{"formula": "orthorhombic Ag2Ta2P3Cl3", "sg": "No. 38", "xc": "SCAN", "theoretical band gap [eV]": 0.00}
{"formula": "trigonal ordered SnS1.5Se0.5", "sg": "No. 156", "xc": "PBE+D3(BJ)", "energy of formation [eV/atom]": -0.48}
{"formula": "CuInO2", "sg": "R-3m", "case": "on the lattice of CuRhO2", "xc": "vdW-DF-cx", "theoretical smallest direct gap [eV]": 1.334}
{"formula": "rhombohedral Ge5Si9", "sg": "No. 160", "case": "under biaxial strain of +1% in the (10-10) plane, other dimensions fixed", "xc": "GFN1-xTB (tight binding)", "remark": "doubtful: the gap is so narrow that the bands may be inverted", "hole mass (harmonic mean over directions) [m_e]": 0.264}